Computed values

Crystal  System  Functional  Remark  Result
isolated slab with 8 metal-atom layers built from bulk ferroelectric Pca21 HfO2 in the (101) orientation  polar axis c, with 3 × (O replaced by NH) on each face per 36 Å² cell  r2SCAN+rVV10  not checked against measurements; it may have no barrier to the lower form; only metastable  percent change in the distance between cation planes 1 and 2 with respect to the bulk (counting from the positively polarized surface) -16.7 %; percent change in the distance between cation planes 2 and 3 with respect to the bulk (counting from the positively polarized surface) 4.5 %; percent change in the distance between cation planes 3 and 4 with respect to the bulk (counting from the positively polarized surface) 5.1 %; percent change in the distance between cation planes 4 and 5 with respect to the bulk (counting from the positively polarized surface) 1.6 %; percent change in the distance between cation planes 5 and 6 with respect to the bulk (counting from the positively polarized surface) 2.1 %; percent change in the distance between cation planes 6 and 7 with respect to the bulk (counting from the positively polarized surface) 6.6 %
isolated slab with 8 metal-atom layers built from bulk ferroelectric Pca21 ZrO2 in the (011) orientation  polar axis c, with 1 × (O replaced by 2 F) on each face per 38 Å² cell, faces named by its polarization as cut  r2SCAN+rVV10  not checked against measurements; the film left that phase as it relaxed, and what it became depends on the search  percent change in the distance between cation planes 1 and 2 with respect to the bulk (counting from the positively polarized surface) -16.9 %; percent change in the distance between cation planes 2 and 3 with respect to the bulk (counting from the positively polarized surface) 10.3 %; percent change in the distance between cation planes 3 and 4 with respect to the bulk (counting from the positively polarized surface) -4.0 %; percent change in the distance between cation planes 4 and 5 with respect to the bulk (counting from the positively polarized surface) 7.6 %; percent change in the distance between cation planes 5 and 6 with respect to the bulk (counting from the positively polarized surface) -3.9 %; percent change in the distance between cation planes 6 and 7 with respect to the bulk (counting from the positively polarized surface) 10.7 %
isolated slab with 6 metal-atom layers built from bulk ferroelectric Pca21 Hf0.5Zr0.5O2 in the (001) orientation  polar axis c, Hf and Zr in alternate planes, with 1 × (O added as a peroxide) on each face per 26 Å² cell, faces named by its polarization as cut  r2SCAN+rVV10  not checked against measurements; the film left that phase as it relaxed, and what it became depends on the search  percent change in the distance between cation planes 1 and 2 with respect to the bulk (counting from the positively polarized surface) 3.8 %; percent change in the distance between cation planes 2 and 3 with respect to the bulk (counting from the positively polarized surface) 4.5 %; percent change in the distance between cation planes 3 and 4 with respect to the bulk (counting from the positively polarized surface) 3.7 %; percent change in the distance between cation planes 4 and 5 with respect to the bulk (counting from the positively polarized surface) 4.5 %; percent change in the distance between cation planes 5 and 6 with respect to the bulk (counting from the positively polarized surface) 3.8 %